1. Cr4SnS8 (No. 216): r2SCAN+U ΔH_f -0.78 eV atom⁻¹
2. Y3Zr2N4(01-14) (No. 164): DFT (PBEsol) vacuum work function 2.48 eV
3. delta-TaN (Fm-3m), (210) surface: DFT (r2SCAN) (remark: perhaps lowered by a distortion) surface energy per unit area 1.50 J/m²
4. Hf5Si4 (No. 92): DFT (r2SCAN) D_calc 10.50 g/cm³, formation energy ΔE_cp relative to the most competing phases 6 meV/atom, cohesion energy 6.45 eV atom⁻¹, DOS at the Fermi level 0.51 per eV per atom
5. Os2TaAl (No. 225): DFT (r2SCAN) atomic volume 14.8 Å³/atom
6. Mg2Te3O8 (No. 15): hybrid DFT (HSE06) calculated band gap E_g 4.77 eV
7. Sc7In3N2 (No. 139), temperature: 300: Boltzmann equation in the hybrid HSE06 (remark: without scattering by electrons; metallic, and in good metals electrons carry most of the heat; the lattice part leaves out scattering by electrons, so may be too high) orientationally averaged κ_ph at T = 300 K from the BTE with HSE06 force constants 9.02 W m⁻¹ K⁻¹, lattice contribution to the thermal conductivity at 300 K, minimized over direction (Boltzmann equation, HSE06 hybrid functional) 2.95 W m⁻¹ K⁻¹, κ_L anisotropy (max/min) at 300 K from the HSE06 phonon BTE 4.08
8. Ti2V2O7 (No. 2): r2SCAN+U magnetic moment 0.00 μB per atom
9. BaCaBr4 (No. 13): r2SCAN+rVV10 bulk modulus K 26 GPa
10. KTa2Se4(10-2) (No. 6): DFT (PBEsol) surface energy per unit area 0.26 J/m²
11. wolframite indium orthotantalate (No. 13), temperature: 300, grain: 20, mass of: Ta, mass: 49.0: Boltzmann equation in r2SCAN, with Ta's mass set to 49 share of κ_lat due to interband phonon tunnelling at 300 K (r2SCAN, Boltzmann equation, mass substitution on one element) 2.97 %, relative weight of four-phonon processes in the scattering of heat-conducting phonons at 300 K after changing the mass of one atomic species (r2SCAN Boltzmann transport) 3.6 %, mean free path above which phonons carry half of the heat at 300 K (Boltzmann transport equation, r²SCAN, altered mass for one element) 54.8 nm, κ_ph,a (300 K, r2SCAN BTE, modified mass for one atomic species) 11.62 W m⁻¹ K⁻¹, b-axis lattice thermal conductivity at 300 K (BTE, r2SCAN) with the atomic mass of one element changed 8.61 W m⁻¹ K⁻¹, phonon thermal conductivity in the c direction at 300 K from the BTE with r2SCAN force constants and one element assigned a different mass 14.34 W m⁻¹ K⁻¹
12. ZrPd6Cu(201) (No. 123): DFT (r2SCAN) surface energy per unit area 1.62 J/m²